Computed values

optB88-vdW on rev-vdW-DF2 geometries predicts that an ordered monolayer of the phosphonic acid C12H11O3P (R-PO(OH)2 → RPO3H* + H*, R = biphenyl-4-yl, H* on a surface anion) on bare anatase TiO2(101) slab (2.58 molecules per nm², 1 per cell) (remark: this kind of calculation missed its lab check; such changes were mostly too negative) has a change in work function on coating (the step in the vacuum level, with no band bending) of -1.81 eV.

optB88-vdW on rev-vdW-DF2 geometries gives an ordered monolayer of the amine C8H19N (R-NH2 → RNH2*, R = octyl) on bare W(110) (4.04 molecules per nm², 2 per cell) (remark: this kind of calculation missed its lab check; such changes were mostly too negative; noisy by about 0.05 eV) a change in work function on coating of -2.72 eV.

BEEF-vdW on rev-vdW-DF2 geometries predicts that an ordered monolayer of the thiol C12H10S (R-SH → RS* + ½ H2, R = biphenyl-4-yl) on bare Au(111) (4.58 molecules per nm², 2 per cell) (remark: this kind of calculation missed its lab check; without the metal adatoms that real thiolates bind; such changes were mostly too negative; without the herringbone reconstruction) has a change in work function on coating of -1.19 eV.

optB88-vdW on rev-vdW-DF2 geometries predicts that an ordered monolayer of the phosphonic acid C18H39O3P (R-PO(OH)2 → RPO3H* + H*, R = octadecyl, H* on a surface anion) on bare wurtzite ZnO(10-10) (3.98 molecules per nm², 2 per cell) (remark: this kind of calculation missed its lab check; such changes were mostly too negative; a proton has passed between the heads, so the equation gives their average form) has a change in work function on coating (the step in the vacuum level, with no band bending) of -0.33 eV.

optB88-vdW on rev-vdW-DF2 geometries predicts that an ordered monolayer of the thiol C6HF5S (R-SH → RS* + ½ H2, R = pentafluorophenyl) on pristine (111) facet of Cu (3.04 molecules per nm², 1 per cell) (remark: this kind of calculation missed its lab check; without the metal adatoms that real thiolates bind; such changes were mostly too negative; noisy by about 0.05 eV) has a change in work function on coating of 0.30 eV.

r²SCAN+rVV10 on rev-vdW-DF2 geometries gives an ordered monolayer of the carboxylic acid C13H26O2 (R-COOH → RCOO* + H*, R = dodecyl, H* on a surface anion) on bare monoclinic HfO2(-111) (4.58 molecules per nm², 2 per cell) (remark: this kind of calculation missed its lab check; such changes were mostly too negative) a change in work function on coating (the step in the vacuum level, with no band bending) of -1.52 eV.

rev-vdW-DF2 predicts that an ordered monolayer of the amine C8H19N (R-NH2 → RNH2*, R = octyl) on adsorbate-free monoclinic WO3(001) surface (1.84 molecules per nm², 1 per cell) (remark: this kind of calculation missed its lab check; such changes were mostly too negative) has a change in work function on coating (the step in the vacuum level, with no band bending) of -1.27 eV.

r²SCAN+rVV10 on rev-vdW-DF2 geometries predicts that an ordered monolayer of the carboxylic acid C5H10O2 (R-COOH → RCOO* + ½ H2, R = butyl) on bare TiN(100) (4.48 molecules per nm², 2 per cell) (remark: this kind of calculation missed its lab check; such changes were mostly too negative) has a change in work function on coating of 0.21 eV.